Computed values

Q: What does PBEsol give for SrMgCu2 (R-3m)?
A: The elastic modulus C13 is 18.72 GPa, the elastic modulus C33 is 57.99 GPa, the elastic modulus C44 is 15.18 GPa, the polarization-averaged intraband plasma energy is 5.722 eV, the ab-plane unscreened plasma frequency is 6.337 eV and the Drude plasma frequency for light polarized along c is 4.234 eV.

Task: estimate the PBEsol result for Co₈Al₃C (P422).
Answer: elastic modulus C13 121.8 GPa, elastic modulus C33 153.2 GPa, elastic modulus C44 52.87 GPa, largest on-site spin moment 1.071 μ_B, Voigt-Reuss-Hill Poisson ratio ν_VRH 0.394 and vL (polycrystal) 5.388 km/s

Q: What does PBEsol give for RbKNaP (P6₃mc)?
A: The elastic modulus C13 is 10.29 GPa, the elastic modulus C33 is 21.89 GPa, the elastic modulus C44 is 10.17 GPa, the Voigt-Reuss-Hill Poisson ratio ν_VRH is 0.252, the vL (polycrystal) is 3.596 km/s and the polycrystalline transverse sound velocity is 2.070 km/s.

Task: estimate the LDA result for CsRbSn2O3 (R-3m).
Answer: elastic modulus C13 5.85 GPa, elastic modulus C33 41.85 GPa, elastic modulus C44 16.13 GPa, Voigt-Reuss-Hill Poisson ratio ν_VRH 0.192, vL (polycrystal) 3.455 km/s and polycrystalline transverse sound velocity 2.132 km/s

Task: estimate the r2SCAN result for LaTlSe₂ (R-3m).
Answer: elastic modulus C13 26.33 GPa, elastic modulus C33 55.16 GPa, elastic modulus C44 22.81 GPa, Voigt-Reuss-Hill Poisson ratio ν_VRH 0.273, vL (polycrystal) 3.196 km/s and polycrystalline transverse sound velocity 1.785 km/s

Q: What does HSE06 give for Mn₂FeAl (P4/mmm) (remark: doubtful: it relaxed to a cell whose proportions differ from the given one's by over 8%)?
A: The elastic modulus C13 is 68.58 GPa, the elastic modulus C33 is 140.8 GPa, the elastic modulus C44 is 97.80 GPa, the largest on-site spin moment is 4.075 μ_B, the Voigt-Reuss-Hill Poisson ratio ν_VRH is 0.204 and the vL (polycrystal) is 5.782 km/s.

Q: What does PBEsol give for Fe₃Cu₄Ga (P4/mmm)?
A: The elastic modulus C13 is 144.9 GPa, the elastic modulus C33 is 226.9 GPa, the elastic modulus C44 is 99.39 GPa, the largest on-site spin moment is 2.681 μ_B, the Voigt-Reuss-Hill Poisson ratio ν_VRH is 0.325 and the vL (polycrystal) is 5.425 km/s.

Task: estimate the HISS+SOC result for Ag₂ZnI₄ (I-4).
Answer: elastic modulus C13 9.59 GPa, elastic modulus C33 16.29 GPa, elastic modulus C44 8.02 GPa, Voigt-Reuss-Hill Poisson ratio ν_VRH 0.288, vL (polycrystal) 2.078 km/s and polycrystalline transverse sound velocity 1.134 km/s

Q: What does r2SCAN give for CaAgSb (P63mc)?
A: The elastic modulus C13 is 29.54 GPa, the elastic modulus C33 is 68.73 GPa, the elastic modulus C44 is 34.93 GPa, the Voigt-Reuss-Hill Poisson ratio ν_VRH is 0.260, the vL (polycrystal) is 4.020 km/s and the polycrystalline transverse sound velocity is 2.288 km/s.

Q: What does PBEsol give for CuSnAsSb (R3m)?
A: The elastic modulus C13 is 38.41 GPa, the elastic modulus C33 is 86.12 GPa, the elastic modulus C44 is 11.16 GPa, the polarization-averaged intraband plasma energy is 4.119 eV, the ab-plane unscreened plasma frequency is 4.304 eV and the Drude plasma frequency for light polarized along c is 3.722 eV.

Task: estimate the PBEsol result for VWAl (I4mm).
Answer: elastic modulus C13 131.4 GPa, elastic modulus C33 277.8 GPa, elastic modulus C44 110.5 GPa, polarization-averaged intraband plasma energy 3.512 eV, ab-plane unscreened plasma frequency 3.319 eV and Drude plasma frequency for light polarized along c 3.870 eV

Task: estimate the PBEsol result for Sc₂InO (R-3m).
Answer: elastic modulus C13 60.49 GPa, elastic modulus C33 210.0 GPa, elastic modulus C44 71.68 GPa, polarization-averaged intraband plasma energy 3.883 eV, ab-plane unscreened plasma frequency 4.551 eV and Drude plasma frequency for light polarized along c 1.954 eV